First-principles data

formula, symmetry, system, functional, remark, result
rhombohedral RbScTe2, R-3m, -, r2SCAN meta-GGA, -, theoretical largest energy gap near the Fermi level 1.185 eV; theoretical occupied-unoccupied gap 1.185 eV
monoclinic RbCrCl3, C2/c, -, r²SCAN+rVV10, not the ground state, enthalpy of formation -1.8 eV per atom
cubic HfIrCoIn(110) surface, F-43m, 6.7 Å slab, DFT (PBEsol), "doubtful: the cells may be in different spin or electronic states, so their differences needn't come from the stated change", spin polarisation of the electronic states near the Fermi level -4.04 %
MoSn5, I4/mcm, "neutral Mo-on-Sn antisite (9-fold site), 24-atom cell, Mo-rich", HSE06 hybrid DFT, doubtful: it includes the strain energy of another functional's geometry, energy of formation 2.4 eV
UPtSn, P-62m, "(10-10) surface, 6.3 Å film", DFT (PBEsol), -, magnetization M 0.9 μB per atom
tetragonal RbMgBi(100) surface, P4/nmm, 12.4 Å slab, DFT (PBEsol), -, IP 3.4 eV
cubic CaGd2O4, Fd-3m, -, r2SCAN meta-GGA, -, largest local magnetic moment (spin contribution) 6.748 Bohr magnetons
trigonal SrAg2Te2(10-11) surface, P-3m1, 14.2 Å slab, HSE06 hybrid DFT, -, average distance from each atom to its closest neighbor 2.922 Å; slab thickness between the outermost nuclei 11.73 Å; minimum distance between any two atoms 2.777 Å
monoclinic Cd3S2O, Cc, -, DFT (PBEsol), -, V/N 21 Å^3/atom
rhombohedral Ba4N2HBr, R-3m, "neutral V(H) center, 32-atom supercell", GW (G0W0 from r²SCAN), -, theoretical largest energy gap near the Fermi level 1.265 eV; theoretical occupied-unoccupied gap 1.265 eV
Ca2PtO4, Cmmm, "neutral O vacancy (4-fold site), 28-atom cell", HSE06 hybrid DFT, doubtful, theoretical largest energy gap near the Fermi level 1.855 eV
tetragonal La2Rh4Ge3Si, P-4m2, -, DFT (PBEsol), -, electronic density of states near the Fermi level (within about 0.4 eV) 0.600 states/eV per atom